Calculated properties

LaZn9Ga3 (space group C2/m); DFT (r2SCAN); PDOS(EF) of lanthanum 5d orbitals per eV per atom of La 0.51; PDOS(EF) of lanthanum 4f orbitals per eV per atom of La 0.14; PDOS(EF) of zinc 3d orbitals per eV per atom of Zn 0.008; PDOS(EF) of gallium 4s orbitals per eV per atom of Ga 0.074; PDOS(EF) of gallium 4p orbitals per eV per atom of Ga 0.24
LaPdSb (space group P63/mmc); r²SCAN+rVV10; 5s orbital population per Sb atom (occupied states) 1.5; centroid of the occupied Sb 5s PDOS (EF = 0) -10.14 eV; 5p orbital population per Sb atom (occupied states) 3.7; centroid of the occupied Sb 5p PDOS (EF = 0) -3.20 eV